First-principles data

Calculations on CaSb2 (P21/m, #11) with r2SCAN yield an energy of formation of -0.72 eV per atom.

Calculations on BiAl2SbTe4 (P2/m, #10) with PET-OMAD-S (machine-learned potential) yield a bulk modulus of 54 GPa.

With PBEsol, we obtain for Ir2MoMg (P4/mmm, #123) a bulk modulus of 210 GPa.

Calculations on ordered In0.5Al0.5Bi (Pmmn, #59) with HISS yield a density of states within about 0.2 eV of the Fermi level of 0.340 states/eV per atom.

With MACE-MPA-0 (machine-learned potential), we obtain for AgLa2 (P4/mmm) a lowest optical phonon at the zone centre (negative if imaginary) of 40.84 cm⁻¹.

With vdW-DF3-opt1, we obtain for CdI2-type HfSe2 (-0.8% uniaxial strain along [1-100]) (remark: without LO-TO splitting) a top optical phonon of 218 cm⁻¹.

With WC, we obtain for Ir2PdGe3 (P4/mmm) a theoretical band gap of 0.00 eV.

With PBEsol, we obtain for ZrKF5 (Immm, #71) (-0.5% biaxial strain in the (001) plane) a lowest optical phonon at the zone centre (negative if imaginary) of 34.78 cm⁻¹, a mean electronic relative permittivity of 1.944 and a long-wavelength refractive index (mean over directions) of 1.394.

Calculations on BiAgNa2 (Cmcm, #63) with PBEsol (remark: without LO-TO splitting) yield a top optical phonon of 185 cm⁻¹.

With PBEsol, we obtain for ordered Sn0.4Si0.4Ge0.2 (Cm, #8) a highest zone-centre vibration of the computed cell of 440.7 cm⁻¹ and an energy of mixing from Sn2Si3 and Sn2Ge3 in the C2/m structure of 4.896 meV/atom.

Calculations on C2Cl4S2 (P21/c) (at 1.5 GPa) with rVV10 yield a volume of 19.6 Å³ per atom.

With AM05, we obtain for VTiSi (P4/nmm, #129) (+2% uniaxial strain along [100], other dimensions held) a density of states within about 0.2 eV of the Fermi level of 0.540 states/eV per atom, an energy relative to the unstrained cell of 3.142 meV/atom and a uniaxial stress, positive in tension of 3.648 GPa.